Crystal  Space group  Case  Theory  Remark  Result
bare Si0.5Ge0.5(100), with buckled dimers (p(2×2))  -  N atom (bonded to 2 C and Hf, and to Si of the surface; one of 2 alike) of intact adsorbed Hf(NMe2)4, coverage 0.82 per nm²  r²SCAN+rVV10  one random arrangement of the alloy; a bond of the surface opens  N–C bond length 1.48 Å; N–Hf bond length 2.36 Å; bond length between adsorbate N and surface Si 1.85 Å; Δz above the uppermost heavy atom of the adsorbate-free surface 1.2 Å
4H-SiC  P6_3mc  sulfur–nitrogen defect pair (S_{C}–N_{i}), 4H polytype, charge +1, C1 symmetry  DFT-r2SCAN  -  length of the defect's N-C bond 1.426 Å; net spin magnetic moment 0 Bohr magnetons
hydroxylated m-HfO2(-111) with terminal and bridging OH coverages of 2.3 and 2.3 nm⁻²  -  N atom (in C4H12N2Sn; bonded to 2 C and Sn) of the adsorbed product of the step O-H* + O-Sn(NMe2)3* → (O)2Sn(NMe2)2* + HNMe2 (earlier: Sn(NMe2)4 binds at O-H and loses NMe2 as HNMe2), coverage 0.76 per nm²  r²SCAN+rVV10  the product may have lower forms  N–C bond length 1.45 Å; N–Sn bond length 2.02 Å; Δz above the uppermost heavy atom of the adsorbate-free surface 2.4 Å
pristine Ir(111)  -  N atom (in C2H5N; bonded to 2 C, and to 2 Ir of the surface) of the adsorbed product of the step NMe2* → MeN=CH2* + H* (earlier: NMe2 is adsorbed alone), coverage 0.98 per nm²  r²SCAN+rVV10  the product may have lower forms  N–C bond length 1.46 Å; d_min(N_ads–Ir_surf) 2.08 Å; max. N-Ir bond length (adsorbate-substrate) 2.10 Å; Δz above the uppermost heavy atom of the adsorbate-free surface 1.7 Å